Simulation summary

low-density a-InGaZnO4 (ρ = 5.24 g/cm³), H atom (of a hydroxyl; nearest O at 0.982 and 1.77 Å; its O has In at 2.20 Å (which has 6 O), In at 2.22 Å (6 O), In at 2.22 Å (6 O)) at interstitial H (charge +1; as a hydroxyl; nearest metals Zn at 2.4 Å, Zn at 2.4 Å, In at 2.7 Å, In at 2.7 Å and In at 2.7 Å); LAK on r²SCAN geometries (remark: such values missed their lab check, which had only other elements; a learned potential made the glass); C_Q (e²qQ/h) of ²H: 0.232 MHz; EFG asymmetry parameter η: 0.05
amorphous InGaZnO_x (In/Ga/Zn molar ratio 3/1/2), H atom (neighbours In at 1.78 Å (which has 5 O), In at 1.96 Å (5 O); nearest O at 2.35 and 2.43 Å) at interstitial H (charge -1; as H on metal; nearest metals In at 1.8 Å, In at 2.0 Å, In at 2.8 Å, In at 3.0 Å and In at 3.4 Å); LAK on r²SCAN geometries (remark: such values missed their lab check, which had only other elements; a learned potential made the glass; usually not the lowest form at this charge; includes a lasting rearrangement of the glass); C_Q (e²qQ/h) of ²H: 0.075 MHz; EFG asymmetry parameter η: 0.17
amorphous InGaZnO_x (In/Ga/Zn molar ratio 4/2/3), H atom (neighbours Zn at 1.58 Å (which has 3 O), Ga at 1.76 Å (4 O); nearest O at 2.35 and 2.44 Å) at an O vacancy holding one H (charge -1; as H on metal; the missing O was bonded to 1 In, 1 Ga and 2 Zn; nearest metals Zn at 1.6 Å, In at 2.0 Å, In at 2.2 Å, Zn at 2.3 Å and Ga at 3.0 Å); r2SCAN meta-GGA (remark: such values missed their lab check, which had only other elements; a learned potential made the glass; it may ionize in a larger cell; metals trap two of the electrons, and in HSE06 such forms are almost never as stable as charge +1); C_Q (e²qQ/h) of ²H: 0.088 MHz; EFG asymmetry parameter η: 0.20
amorphous InGaZnO_x (In/Ga/Zn molar ratio 3/1/1), H atom (neighbours In at 1.81 Å (which has 4 O), Ga at 1.85 Å (4 O); nearest O at 2.28 and 2.51 Å) at interstitial H (charge -1; as H on metal; nearest metals In at 1.8 Å, Ga at 1.9 Å, In at 2.8 Å, In at 3.0 Å and In at 3.2 Å); HSE06 on r²SCAN geometries (remark: such values missed their lab check, which had only other elements; a learned potential made the glass; usually not the lowest form at this charge); C_Q (e²qQ/h) of ²H: 0.062 MHz; EFG asymmetry parameter η: 0.24
amorphous InGaO_x (In/Ga = 3/1), H atom (of a hydroxyl; nearest O at 0.994 and 1.68 Å; its O has Ga at 1.91 Å (which has 4 O), In at 2.22 Å (6 O), In at 2.27 Å (6 O)) at interstitial H (charge +1; as a hydroxyl; nearest metals Ga at 2.3 Å, In at 2.6 Å, In at 2.8 Å, In at 3.0 Å and In at 3.0 Å); HSE06 on r²SCAN geometries (remark: such values missed their lab check, which had only other elements; a learned potential made the glass); C_Q (e²qQ/h) of ²H: 0.212 MHz; EFG asymmetry parameter η: 0.07
amorphous InGaZnO_x (In/Ga/Zn molar ratio 1/3/6), H atom (neighbours Ga at 1.70 Å (which has 3 O), Zn at 1.78 Å (3 O); nearest O at 2.63 and 2.76 Å) at an O vacancy holding one H (charge +1; as H on metal; the missing O was bonded to 1 In, 1 Ga and 2 Zn; nearest metals Ga at 1.9 Å, Zn at 2.0 Å, Zn at 2.4 Å, In at 2.8 Å and Zn at 3.6 Å); HSE06 on r²SCAN geometries (remark: such values missed their lab check, which had only other elements; a learned potential made the glass); C_Q (e²qQ/h) of ²H: 0.051 MHz; EFG asymmetry parameter η: 0.59
amorphous InGaZnO_x (In/Ga/Zn molar ratio 1/1/4), H atom (neighbours In at 1.80 Å (which has 4 O), In at 2.05 Å (5 O); nearest O at 2.53 and 2.84 Å) at interstitial H (charge -1; as H on metal; nearest metals In at 1.8 Å, In at 2.0 Å, Zn at 3.0 Å, Zn at 3.0 Å and Zn at 3.2 Å); LAK on r²SCAN geometries (remark: such values missed their lab check, which had only other elements; a learned potential made the glass; usually not the lowest form at this charge; includes a lasting rearrangement of the glass); C_Q (e²qQ/h) of ²H: 0.074 MHz; EFG asymmetry parameter η: 0.05
amorphous InGaZnO_x (In/Ga/Zn molar ratio 1/3/2), H atom (of a hydroxyl; nearest O at 0.969 and 2.21 Å; its O has Ga at 1.87 Å (which has 5 O)) at interstitial H (charge -1; as a hydroxyl; nearest metals Ga at 2.4 Å, Zn at 2.6 Å, In at 3.0 Å, Ga at 3.1 Å and Zn at 3.3 Å); LAK on r²SCAN geometries (remark: such values missed their lab check, which had only other elements; a learned potential made the glass; metals trap two of the electrons, and in HSE06 such forms are almost never as stable as charge +1; includes a lasting rearrangement of the glass); C_Q (e²qQ/h) of ²H: 0.289 MHz; EFG asymmetry parameter η: 0.09
amorphous InGaZnO_x (In/Ga/Zn molar ratio 2/1/1), H atom (of a hydroxyl; nearest O at 0.986 and 1.89 Å; its O has Ga at 1.98 Å (which has 5 O), In at 2.32 Å (5 O), In at 2.34 Å (5 O)) at interstitial H (charge +1; as a hydroxyl; nearest metals Ga at 2.4 Å, In at 2.7 Å, In at 2.8 Å, Ga at 2.9 Å and Zn at 3.0 Å); HSE06 on r²SCAN geometries (remark: such values missed their lab check, which had only other elements; a learned potential made the glass); C_Q (e²qQ/h) of ²H: 0.234 MHz; EFG asymmetry parameter η: 0.06
amorphous In-Ga-Zn oxide (In:Ga:Zn = 4:1:1), H atom (of a hydroxyl; nearest O at 0.999 and 1.66 Å; its O has In at 2.07 Å (which has 5 O), In at 2.16 Å (6 O)) at interstitial H (charge +1; as a hydroxyl; nearest metals In at 2.7 Å, In at 2.8 Å, In at 2.9 Å, In at 3.0 Å and In at 3.1 Å); LAK on r²SCAN geometries (remark: such values missed their lab check, which had only other elements; a learned potential made the glass; includes a lasting rearrangement of the glass); C_Q (e²qQ/h) of ²H: 0.195 MHz; EFG asymmetry parameter η: 0.04
amorphous InGaZnO_x (In/Ga/Zn molar ratio 2/1/2), H atom (neighbours In at 1.81 Å (which has 5 O), In at 2.00 Å (5 O); nearest O at 2.43 and 2.63 Å) at interstitial H (charge -1; as H on metal; nearest metals In at 1.8 Å, In at 2.0 Å, In at 3.0 Å, Ga at 3.0 Å and Zn at 3.2 Å); LAK on r²SCAN geometries (remark: such values missed their lab check, which had only other elements; a learned potential made the glass; usually not the lowest form at this charge); C_Q (e²qQ/h) of ²H: 0.044 MHz; EFG asymmetry parameter η: 0.70
amorphous InZnO_x (In/Zn = 1/3), H atom (neighbours Zn at 1.64 Å (which has 3 O), Zn at 1.65 Å (3 O); nearest O at 2.65 and 2.74 Å; H at 2.18 Å) at an O vacancy holding two H (charge 0; as two H on metals; the missing O was bonded to 1 In and 3 Zn; nearest metals Zn at 2.1 Å, Zn at 2.1 Å, Zn at 2.3 Å, In at 2.3 Å and Zn at 3.2 Å); r2SCAN meta-GGA (remark: such values missed their lab check, which had only other elements; a learned potential made the glass); C_Q (e²qQ/h) of ²H: 0.074 MHz; EFG asymmetry parameter η: 0.35